Calculated properties

Within PBE, the P_O defect (next to 1 Mg and 3 Mo) in majindeite (Mg2Mo3O8) (substitution level 1/16) (remark: doubtful: the cell's symmetry or starting geometry may have kept it from a lower structure) is found to have a N(E) within ~0.4 eV of EF of 0.261 states/eV per atom. Co2Sn2Th (P4/nmm) was studied in PBEsol, where its atomic volume equals 19.0 Å³ per atom. The V_Se× defect (site 1 of 2) in ordered GaSe0.5S0.5 (P3m1) (periodic cell with 32 atoms) was studied in PBE+D3, where its calculated widest band gap in the vicinity of the Fermi level equals 0.393 eV and its calculated energy gap between occupied and unoccupied states equals 0.393 eV. AlAs3Ga2(100) (Imm2) (film thickness 8.0 Å) was studied in r2SCAN, where its electron affinity (EA) equals 3.99 eV. The Br_Se defect (site 2 of 2) in Pt4S3Se4Te (P3m1) (substitution level 1/12) was studied in PBEsol, where its substitutional energy equals 0.28 eV. Within PBE, Bi2OSr4(100) (I4/mmm) (film thickness 12.6 Å) is found to have an average nearest-neighbor distance ⟨dNN⟩ of 2.890 Å, an extent of the slab's atomic coordinates along the surface normal of 10.65 Å and a minimum atomic pair distance r_min of 2.446 Å. ScAlO3 (C2/m) was studied in SevenNet-0 (machine-learned potential), where its heat of formation equals -3.31 eV per atom. Within PBE+D3(BJ), the Nb_Mo defect (next to 6 Se) in ordered MoS0.5Se1.5 (P3m1) (12.5% Nb-doped) (remark: doubtful) is found to have a net spin magnetization integrated over the cell of 0.442 μB and a largest atomic spin magnetic moment of 0.081 μB. Within HSE06@PBE, H6LaO6Y (P-6) is found to have a calculated band gap Eg of 5.63 eV. A (11-20) film of AuPd (~7 Å thick ({110} of the parent cubic lattice)) was studied in PBEsol, where its E_vac − EF equals 5.00 eV. Within revPBE+D3, As2GaIn2P(100) (I-4m2) (film thickness 8.4 Å) (remark: doubtful: it includes the strain energy of another functional's geometry) is found to have a surface energy of 0.71 J m-2. Within PBE+D3(BJ), a sheet of ordered GaTe0.5Se0.5 (P3m1) (1L) (remark: doubtful) is found to have an ionization potential (IP) of 5.44 eV. Within AM05, a sheet of Bi2GaSbTe6 (remark: doubtful: the cell and its end members may not have kept one structure) is found to have an E_mix (reference: Bi3SbTe6 and Ga3SbTe6 sheets of the same type) of 30.96 meV/atom. A sheet of SSe2TeZr2 was studied in RPBE (remark: doubtful), where its E_vac − EF equals 4.96 eV. Within LDA, the (001) surface of CaI2 (Pnnm) (4.5 Å film) is found to have an electron affinity (EA) of 3.00 eV. Within PBE, BaPtSb(11-20) (P-6m2) (film thickness 9.1 Å) (remark: doubtful: it includes the strain energy of another functional's geometry) is found to have a surface energy of 0.63 J m-2.